{"compound": "amorphous HfO2 with 6.7 OH/nm²", "system": "reaction O-H* + Hf(NMe2)4 → O-Hf(NMe2)3* + HNMe2 (Hf(NMe2)4 = tetrakis(dimethylamido)hafnium) at a full inhibitor layer of iodoethane (bound by EtI → C2H5* + I*; 1.7 per nm²), supercell area of 1.19 nm²", "method": "r2SCAN+rVV10", "remark": "one patch of a glass that a learned potential made; other bonds change too", "q_Bader of the reacting O atom at the transition state [e]": -1.35, "q_Bader of the reacting H atom at the transition state [e]": 0.56, "q_Bader of the reacting Hf atom at the transition state [e]": 2.49, "q_Bader of the reacting N atom at the transition state [e]": -1.25}
{"compound": "amorphous SiO2 with 4.1 OH per nm²", "system": "reaction Ru(dmbd)(CO)3 → Ru(dmbd)(CO)2* + CO (Ru(dmbd)(CO)3 = tricarbonyl(2,3-dimethylbutadiene)ruthenium) at a full inhibitor layer of bis(dimethylamino)dimethylsilane (bound by SiMe2(NMe2)2 + H* → SiC4H12N* + C2H7N; 2.1 per nm²), 1.45 nm² cell", "method": "r2SCAN+rVV10", "remark": "one patch of a glass that a learned potential made; the slab has a lower form", "q_Bader of the reacting O atom at the transition state [e]": -1.45, "q_Bader of the reacting Ru atom at the transition state [e]": 0.85, "q_Bader of the reacting C atom at the transition state [e]": 1.16}
{"compound": "amorphous Al2O3 with 7.2 OH/nm²", "system": "reaction O-H* + MoO2Cl2 → O-MoO2Cl* + HCl at a full inhibitor layer of iodoethane (bound by EtI + H* → C2H5* + HI; 4.5 per nm²), supercell area of 1.11 nm²", "method": "r2SCAN+rVV10", "remark": "an unconfirmed saddle; one patch of a glass that a learned potential made; the slab has a lower form", "q_Bader of the reacting O atom at the transition state [e]": -1.49, "q_Bader of the reacting H atom at the transition state [e]": 0.51, "q_Bader of the reacting Mo atom at the transition state [e]": 2.58, "q_Bader of the reacting Cl atom at the transition state [e]": -0.63}